Calculated properties

Compound & Case & Theory & Remark & Log10 of the rate of crossing the barrier in s⁻¹ (from the gas at 1 Torr, per free site, 400 °C) & Log10 of the rate of crossing the barrier in s⁻¹ (from the gas at 1 Torr, per free site, 600 °C) & Log10 of the rate of crossing the barrier in s⁻¹ (from the gas at 1 Torr, per free site, 800 °C) & Log10 of the rate of crossing the barrier in s⁻¹ (from the gas at 1 Torr, per free site, 1000 °C) & Log10 of the rate constant of crossing the barrier in s⁻¹ (from the adsorbed state, 400 °C) & Log10 of the rate constant of crossing the barrier in s⁻¹ (from the adsorbed state, 600 °C) \\
\hline
clean Si(111)-2×2 with adatoms & reaction SiH3Cl(g) → SiH3* + Cl* (dissociative adsorption; SiH3 goes to the Si rest atom and Cl to the Si adatom) at an adatom and the nearest rest atom (bare Si and bare Si), computational cell spanning 1.54 nm^2 & transition-state theory on r2SCAN+rVV10 & this method missed its lab check on barriers & 2.9 & 2.7 & 2.7 & 2.6 & 10.0 & 10.3 \\